crystal  case  functional  remark  result
added hydrogen atom in amorphous TaN  in one cell, at the most stable site, with nearby atoms Ta 1.90, Ta 1.94, Ta 1.98 Å away  r²SCAN  a learned potential made the glass  wavenumber of the lowest of three localised hydrogen modes in a rigid host 824 cm^-1; vibrational wavenumber of H in the frozen host (intermediate of three modes) 1206 cm^-1; highest of the three normal-mode frequencies of hydrogen in a rigid host 1666 cm^-1
subsurface H_i in MoSi2(112) (tetragonal, Si termination)  the most weakly bound atom of an adsorbed layer of 9.7 H atoms/nm² (8 per cell), with the others left on the surface, most stable site 2.15 to 4.3 Å deep  rev-vdW-DF2  -  wavenumber ν̃ of the lowest of three localised hydrogen vibrations in a static lattice 935 cm^-1; H local vibrational mode (LVM) frequency, middle of three, host frozen 1063 cm^-1; highest of the three H normal-mode frequencies in a rigid host 1302 cm^-1
subsurface interstitial H under the Al-terminated Al3Ti(110) surface  1.4 H atoms/nm², most stable site 2.15 to 4.3 Å deep  rev-vdW-DF2  -  wavenumber ν̃ of the lowest of three localised hydrogen vibrations in a static lattice 510 cm^-1; H local vibrational mode (LVM) frequency, middle of three, host frozen 666 cm^-1; highest of the three H normal-mode frequencies in a rigid host 1477 cm^-1
interstitial hydrogen just below the Al/Rh-terminated (110) surface of RhAl  1.3 H atoms/nm², most stable site up to 2.15 Å deep  rev-vdW-DF2  -  wavenumber ν̃ of the lowest of three localised hydrogen vibrations in a static lattice 867 cm^-1; H local vibrational mode (LVM) frequency, middle of three, host frozen 1043 cm^-1; highest of the three H normal-mode frequencies in a rigid host 1268 cm^-1
H in a subsurface interstitial site of stepped Ru(10-15)  1.0 H atoms/nm², most stable site 2.15 to 4.3 Å deep  rev-vdW-DF2  -  wavenumber ν̃ of the lowest of three localised hydrogen vibrations in a static lattice 825 cm^-1; H local vibrational mode (LVM) frequency, middle of three, host frozen 915 cm^-1; highest of the three H normal-mode frequencies in a rigid host 933 cm^-1
interstitial hydrogen just below the Al/Ir-terminated (110) surface of IrAl  2.0 H atoms/nm², most stable site 2.15 to 4.3 Å deep  rev-vdW-DF2  -  wavenumber ν̃ of the lowest of three localised hydrogen vibrations in a static lattice 583 cm^-1; H local vibrational mode (LVM) frequency, middle of three, host frozen 747 cm^-1; highest of the three H normal-mode frequencies in a rigid host 1998 cm^-1
Rh(100) with subsurface interstitial H  1.7 H atoms/nm², most stable site up to 2.15 Å deep  rev-vdW-DF2  -  wavenumber ν̃ of the lowest of three localised hydrogen vibrations in a static lattice 650 cm^-1; H local vibrational mode (LVM) frequency, middle of three, host frozen 654 cm^-1; highest of the three H normal-mode frequencies in a rigid host 655 cm^-1
transition state for H penetration into the Al-terminated RuAl(100) surface  the most weakly bound atom of an adsorbed layer of 9.8 H atoms/nm² (7 per cell), with the others left on the surface, between its most stable site up to 2.15 Å deep and that 2.15 to 4.3 Å deep  rev-vdW-DF2  -  lower transverse-mode frequency of hydrogen in the rigid-lattice approximation 1436 cm^-1; H vib. freq. (fixed host, higher of 2 modes ⊥ to path) 1936 cm^-1